Computed values

## Zr4AlPN2 [P-6m2]
r²SCAN results
intraband plasma frequency: 2.86 eV
RMS Fermi velocity: 4.07 ×10⁵ m/s
resistivity–mean free path product (ρλ): 26.4 ×10⁻¹⁶ Ω m²
lowest plasma frequency ω_p: 2.58 eV
largest intraband plasma frequency: 2.99 eV
ρλ product along the best axis: 25.1 ×10⁻¹⁶ Ω m²

## PdInSn [Fmmm, no. 69]
r²SCAN results
intraband plasma frequency: 6.32 eV
RMS Fermi velocity: 9.35 ×10⁵ m/s
resistivity–mean free path product (ρλ): 12.3 ×10⁻¹⁶ Ω m²
lowest plasma frequency ω_p: 5.76 eV
largest intraband plasma frequency: 6.63 eV
ρλ product along the best axis: 11.0 ×10⁻¹⁶ Ω m²

## Ti₄GeSi [P4/mcc, no. 124]
r²SCAN results
intraband plasma frequency: 3.06 eV
RMS Fermi velocity: 3.53 ×10⁵ m/s
resistivity–mean free path product (ρλ): 20.0 ×10⁻¹⁶ Ω m²
lowest plasma frequency ω_p: 2.50 eV
largest intraband plasma frequency: 3.95 eV
ρλ product along the best axis: 12.5 ×10⁻¹⁶ Ω m²

## Sc8ZnC4 [C2/m]
r²SCAN results
intraband plasma frequency: 1.82 eV
RMS Fermi velocity: 2.10 ×10⁵ m/s
resistivity–mean free path product (ρλ): 35.4 ×10⁻¹⁶ Ω m²
lowest plasma frequency ω_p: 1.03 eV
largest intraband plasma frequency: 2.71 eV
ρλ product along the best axis: 18.1 ×10⁻¹⁶ Ω m²

## Sr₆Ag₅Au [Cmmm, no. 65]
r²SCAN results
intraband plasma frequency: 5.07 eV
RMS Fermi velocity: 6.13 ×10⁵ m/s
resistivity–mean free path product (ρλ): 12.6 ×10⁻¹⁶ Ω m²
lowest plasma frequency ω_p: 4.96 eV
largest intraband plasma frequency: 5.16 eV
ρλ product along the best axis: 12.3 ×10⁻¹⁶ Ω m²

## TiPd₉Al₂ [P4/mmm, no. 123]
r²SCAN results
intraband plasma frequency: 3.44 eV
RMS Fermi velocity: 3.31 ×10⁵ m/s
resistivity–mean free path product (ρλ): 16.0 ×10⁻¹⁶ Ω m²
lowest plasma frequency ω_p: 2.69 eV
largest intraband plasma frequency: 3.77 eV
ρλ product along the best axis: 14.4 ×10⁻¹⁶ Ω m²

## InSb₂Te [P4/mmm, no. 123]
r2SCAN+rVV10 results
intraband plasma frequency: 7.96 eV
RMS Fermi velocity: 13.3 ×10⁵ m/s
resistivity–mean free path product (ρλ): 10.7 ×10⁻¹⁶ Ω m²
lowest plasma frequency ω_p: 7.67 eV
largest intraband plasma frequency: 8.50 eV
ρλ product along the best axis: 9.61 ×10⁻¹⁶ Ω m²

## Mg₂IrZn₂ [C2/c, no. 15]
r²SCAN results
intraband plasma frequency: 4.23 eV
RMS Fermi velocity: 5.37 ×10⁵ m/s
resistivity–mean free path product (ρλ): 16.2 ×10⁻¹⁶ Ω m²
lowest plasma frequency ω_p: 3.19 eV
largest intraband plasma frequency: 4.73 eV
ρλ product along the best axis: 13.4 ×10⁻¹⁶ Ω m²